r2SCAN+rVV10 run on clean InP(001)-2×4 with mixed dimers, neutral O atom on P's site, 2.77 nm² cell finished: mean length of the O atom's bonds to the host (in the third atomic layer) = 2.30 Å, mean length of the O atom's bonds to the host (in the fifth atomic layer) = 2.29 Å, mean length of the O atom's bonds to the host (in the seventh atomic layer) = 2.29 Å